Ge1 Pa2 Se1 (I41/amd)
functional: r²SCAN+rVV10
mean atomic volume: 24.1 Å³/atom

Hf1 O3 V1 (R-3)
functional: r²SCAN+U
maximum on-site magnetic moment: 2.22 Bohr magnetons
spontaneous magnetization: 0.00 T
magnetic energy difference ΔE = E_other − EFM (lowest-energy other order): -113.3 meV per magnetic atom

Cu3O2(O2) (P-1), (102) surface
functional: r²SCAN+U+rVV10
surface energy γ: 1.05 J/m2

Ag2FeSnSe4 (Pmn21)
functional: r²SCAN+rVV10
mean atomic volume: 25.9 Å³/atom